Within PBEsol on HSE06 geometries, an O vacancy (charge +2; 3.0 Å into the amorphous Al2O3 from the interface; nearest its centre are O at 1.7 Å, Al at 2.1 Å and Al at 2.3 Å) in a stack of a-ZrO2 on a-Al2O3 (remark: atoms' shifts narrowly missed their lab check; one small model of the interface; includes a wider rearrangement of the stack) is found to have an initial-state O 1s binding-energy shift caused by the defect (one atom 2.6 Å from the defect's centre) of 0.65 eV, an initial-state Al 2p binding-energy shift caused by the defect (one atom 2.7 Å from the defect's centre) of 0.10 eV, an initial-state O 1s binding-energy shift caused by the defect (one atom 2.7 Å from the defect's centre) of 0.73 eV, an initial-state O 1s binding-energy shift caused by the defect (one atom 2.8 Å from the defect's centre, the 3rd highest in value of 3 sorts there) of 0.15 eV, an initial-state O 1s binding-energy shift caused by the defect (one atom 2.8 Å from the defect's centre, the 2nd highest in value of 3 sorts there) of 0.62 eV and an initial-state O 1s binding-energy shift caused by the defect (one atom 2.8 Å from the defect's centre, the highest in value of 3 sorts there) of 0.77 eV.

The (Ge_Ga + N_i) complex in wurtzite GaN (No. 186) (total magnetic moment 2 μB for q = +2 and 1 μB for q = +1) was studied in DFT-HSE06 (remark: the pair isn't bound at some charges), where its mass-weighted displacement ΔQ between the charge states (+2/+1) equals 1.91 amu^½ Å and its largest displacement of an atom between the charge states (+2/+1) equals 0.10 Å.

Bi at the Σ13 (510)[001] symmetric tilt grain boundary in bcc Mo (substituting for Mo 3.5 Å from the boundary plane, one solute atom per 0.76 nm²) was studied in DFT-r2SCAN (remark: this method missed its lab check), where its segregation energy from a substitutional site in bulk Mo (negative if bound) equals -0.11 eV.

An In atom (with a share of the trapped electrons; neighbours O at 2.13, 2.19 and 2.36 Å; nearest metal Zn at 2.66 Å; 3.1 Å from the defect) at interstitial H (charge -1; as a hydroxyl; nearest metals Zn at 2.3 Å, Zn at 2.6 Å, In at 2.7 Å, In at 2.7 Å and In at 3.0 Å) in a-InZnO (In:Zn = 5:1) was studied in LAK on r2SCAN geometries (remark: such values missed their lab check, which had only other elements; a learned potential made the glass; it may ionize in a larger cell; metals trap two of the electrons, and in HSE06 such forms are almost never as stable as charge +1; includes a lasting rearrangement of the glass), where its quadrupole coupling C_Q of ¹¹⁵In equals -364 MHz and its field-gradient asymmetry η equals 0.74.

Within harmonic transition-state theory on r2SCAN+rVV10//rev-vdW-DF2, the reaction Al(CH3CH(CH2)CH3)2(EtCp)* → Al(CH3CH(CH2)CH3)2* + (EtCp)* on Al-terminated RuAl(100) (remark: the same calculation in rev-vdW-DF2 missed its lab check on barriers; an adsorbate's ring lies on the surface, and has nearly left its metal; no saddle, and the path may rise further) is found to have a log10 of the forward rate constant in s⁻¹ (200 °C) of 11.1, a log10 of the forward rate constant in s⁻¹ (300 °C) of 11.3 and a log10 of the forward rate constant in s⁻¹ (400 °C) of 11.4.

Within rev-vdW-DF2, the reaction Si2Cl6* → 2 SiCl3* on Si-terminated NbSi2(10-12) precovered with 5.2 I per nm² (1.53 nm² cell) (remark: this method missed its lab check on clean surfaces' barriers; the clean surface's value is doubtful; only an estimate, as no saddle converged; it binds differently on the clean surface) is found to have an energy of the transition state less that on the clean surface, both relative to the gas of 1.35 eV.

HBr(ads) → Br(ads) + H(ads) on Si-terminated HfSi(210) in the b < c < a axis setting was studied in RPBE//rev-vdW-DF2 (remark: the saddle is mainly another motion than the bond's breaking), where its activation barrier from the adsorbed reactant equals 0.02 eV and its energy of the transition state relative to the gas-phase reactant equals -0.16 eV.

Within DFT-HSE06, substitutional N on the O site in amorphous Ga-Zn-O (Ga:Zn = 5:1) (average over sites, Fermi energy at the conduction band bottom, with respect to ½N2 and ½O2) (remark: a learned potential made the glass; not checked against measurements, and a related check on crystals missed; a single hole may be bound too weakly) is found to have a formation energy (charge 0) of 4.65 eV.